Formula & System & Method & Remark & Principal value of A(⁶⁹Ga) closest to zero [MHz] & Intermediate-magnitude principal value of the ⁶⁹Ga hyperfine tensor [MHz] & Gallium-69 hyperfine parameter along the principal axis of strongest coupling [MHz] \\
\hline
gallium nitride & In$_{Ga}$-Vac$_{N}$ pair, charge +2, spin 1/2, about Cs symmetry, nucleus: Ga with 3 N at 1.88 to 1.89 Å, 3.32 Å from the atom with the most spin, mean of 2 alike & HSE & rough, as it's sensitive to the k-mesh; the isotropic part lacks core polarization & 23.0 & -35.4 & -35.7 \\